crystal & theory & interface energy [J/m²] \\
\hline
RuGa on top of 6H-SiC (0001) & r²SCAN & 1.53 \\